DFT results

| compound | system | theory | remark | energy of the transition state less that on the clean surface, both relative to the gas [eV] |
|---|---|---|---|---|
| surface reaction SiH3Cl_ad → SiH2Cl_ad + H_ad on Si-terminated NbSi2(10-12) in the presence of 6.5 coadsorbed Br per nm² | 1.53 nm² cell | r2SCAN+rVV10//rev-vdW-DF2 | the same calculation in rev-vdW-DF2 missed its lab check on clean surfaces' barriers; the surface itself rearranges; the layer rearranges into a higher form than its reference, and a lower one may exist; getting through the layer probably has a higher barrier; it binds differently on the clean surface | 1.58 |
| dissociation of adsorbed SiH2Cl2 into SiH2Cl* and Cl* on Si-terminated CoSi2(111) bearing 1.8 PF3 per nm² | 1.12 nm² cell | RPBE//rev-vdW-DF2 | it binds differently on the clean surface | -0.06 |
| the reaction Ru(PhEt)(chd)* → Ru(cyclo[C(CH2CH2)CHCHCHCHCH])(chd)* + H* on Ru(10-15) precovered with 5.9 O per nm² | 1.69 nm² cell, PhEt: ethylbenzene, chd: 1,3-cyclohexadiene | r2SCAN+rVV10//rev-vdW-DF2 | the same calculation in rev-vdW-DF2 missed its lab check on clean surfaces' barriers; the layer rearranges into a higher form than its reference, and a lower one may exist; the search may have missed a lower arrangement of the layer; the clean surface was searched harder than the layer | 2.55 |
| elementary step HCHO* → HCO* + H* on Mo(110) precovered with 2.3 cyclopentadienyl groups per nm² | 1.75 nm² cell | rev-vdW-DF2 | this method missed its lab check on clean surfaces' barriers; the clean surface's cell may differ in width | -0.02 |
| elementary step N2H4* → NH2NH* + H* on Rh(211) precovered with 1.7 cyclopentadienyl groups per nm² | 1.78 nm² cell | optB88-vdW//rev-vdW-DF2 | the same calculation in rev-vdW-DF2 missed its lab check on clean surfaces' barriers; the search may have missed a lower arrangement of the layer; the clean surface's cell may differ in width | 0.22 |
| reaction Ir(hfac)(CO)2* → Ir(CO)2* + hfac* on Ir(111) precovered with 1.2 hfac per nm² | 1.61 nm² cell, hfac: hexafluoroacetylacetonate | RPBE//rev-vdW-DF2 | the barrier may be too high, as the path starts above the reactants' lowest state; DFT didn't follow the whole path; the clean surface's value is doubtful; it binds differently on the clean surface | 1.55 |
| the reaction Ni(CH2CHCH2)2* → Ni(CH2CHCH2)(CH2CCH2)* + H* on Ni-terminated δ-Ni2Si(100) (axes b < a < c) precovered with 7.6 H per nm² | 1.05 nm² cell | rev-vdW-DF2 | this method missed its lab check on clean surfaces' barriers; the layer rearranges into a higher form than its reference, and a lower one may exist; the barrier may be too low, as DFT didn't follow the whole path; it binds differently on the clean surface | 0.69 |
| reaction Ni(iPr-amd)2* → Ni(CH3CH(CH2)NC(CH3)NCH(CH3)CH3)(iPr-amd)* + H* on Al/Ni-terminated NiAl(110) precovered with 8.5 H per nm² | 1.64 nm² cell, iPr-amd: N,N'-diisopropylacetamidinate | rev-vdW-DF2 | this method missed its lab check on clean surfaces' barriers; the barrier may be too low, as DFT didn't follow the whole path; the clean surface was searched harder than the layer | 0.72 |
| the reaction Al(CH3)2Cl* → Al(CH3)2* + Cl* on Al-terminated RuAl(100) precovered with 2.5 Me-amd per nm² | 1.61 nm² cell, Me-amd: N,N'-dimethylacetamidinate | RPBE//rev-vdW-DF2 | the saddle has no imaginary mode on a rigid slab; the layer rearranges into a higher form than its reference, and a lower one may exist; the clean surface's cell may differ in width | 1.43 |
| reaction Si3H8* → SiH3SiH2SiH2* + H* on Si-terminated PtSi(011) (axes b < a < c) precovered with 3.8 CH2CHCH2 per nm² | 1.58 nm² cell | r2SCAN+rVV10//rev-vdW-DF2 | the same calculation in rev-vdW-DF2 missed its lab check on clean surfaces' barriers; the saddle has no imaginary mode on a rigid slab; it binds differently on the clean surface | 0.55 |
| surface reaction SiH3N(CH3)2_ad → SiH2N(CH3)2_ad + H_ad on Si-terminated TaSi2(10-12) in the presence of 7.9 coadsorbed Br per nm² | 1.53 nm² cell | rev-vdW-DF2 | this method missed its lab check on clean surfaces' barriers; the layer has a lower arrangement that the search missed; the surface itself rearranges; the layer rearranges into a higher form than its reference, and a lower one may exist; may include a further rebuilding of the surface; it binds differently on the clean surface | 2.43 |
| the reaction AlH(CH3)2* → Al(CH3)2* + H* on Al-terminated θ-CuAl2(001) precovered with 2.2 dmap per nm² | 1.83 nm² cell, dmap: 1-dimethylamino-2-propoxide | rev-vdW-DF2 | this method missed its lab check on clean surfaces' barriers; the surface itself rearranges; it binds differently on the clean surface; the clean surface's cell may differ in width | 0.25 |
| reaction C6H6* → cyclo[CCHCHCHCHCH]* + H* on Ru/Si-terminated CsCl-type RuSi(110) precovered with 14.4 Si per nm² | 0.97 nm² cell | RPBE//rev-vdW-DF2 | it binds differently on the clean surface | 0.01 |
| the reaction AlH(CH3)2* → AlH(CH3)* + CH3* on Al/Ir-terminated IrAl(110) precovered with 15.6 Ir per nm² | 1.02 nm² cell | optB88-vdW//rev-vdW-DF2 | the same calculation in rev-vdW-DF2 missed its lab check on clean surfaces' barriers; the clean surface was searched harder than the layer; the clean surface's value is doubtful; further bonds break past the saddle | -0.49 |
| surface reaction SiH3N(CH3)2(ads) → N(CH3)2(ads) + SiH3(ads) on Co/Si-terminated CoSi(100) with preadsorbed Si at a coverage of 13.7 nm⁻² | 1.17 nm² cell | optB88-vdW//rev-vdW-DF2 | the same calculation in rev-vdW-DF2 missed its lab check on clean surfaces' barriers; it binds differently on the clean surface | 0.41 |
| C2H2* splitting into 2 CH* on Si-terminated Mo3Si(110) precovered with 11.8 N per nm² | 1.35 nm² cell | RPBE//rev-vdW-DF2 | the layer has a lower arrangement that the search missed; the surface itself rearranges; the layer rearranges into a lower form than its reference; may include a further rebuilding of the surface | 0.19 |
| Al(C2H5)3* → Al(C2H5)2* + C2H5* step on a mixed Al/Rh-terminated RhAl(110) slab carrying 9.9 co-adsorbed F per nm² | 1.01 nm² cell | rev-vdW-DF2 | this method missed its lab check on clean surfaces' barriers; the layer has a lower arrangement that the search missed; the surface itself rearranges; counts from the reactant's rearranged layer; the top may be too high, as its layer is in a higher form than the reactant's; the search may have missed a lower arrangement of the layer; may include a further rebuilding of the surface; it binds differently on the clean surface | -0.65 |
| the reaction Si2H6* → SiH3SiH2* + H* on Si-terminated tetragonal MoSi2(112) precovered with 3.6 (Cp) per nm² | 1.65 nm² cell | rev-vdW-DF2 | this method missed its lab check on clean surfaces' barriers; the layer rearranges into a higher form than its reference, and a lower one may exist; the search may have missed a lower arrangement of the layer; the clean surface's cell may differ in width; it binds differently on the clean surface | 0.79 |
| the reaction Ir(cyclo[CCHCHCHCH])* → Ir* + cyclo[CCHCHCHCH]* on Si-terminated IrSi(011) (axes b < a < c) precovered with 15.3 Si per nm² | 1.57 nm² cell | rev-vdW-DF2 | this method missed its lab check on clean surfaces' barriers; the saddle has no imaginary mode on a rigid slab; the layer is metastable | -1.59 |